[r2SCAN meta-GGA] intermetallic Ba2RhPt in Amm2: interband ε2 (0.5 eV) = 6.4, interband ε2 (0.75 eV) = 8.7, interband ε2 (1 eV) = 10, interband ε2 (1.25 eV) = 11, interband ε2 (1.5 eV) = 13, interband ε2 (2 eV) = 13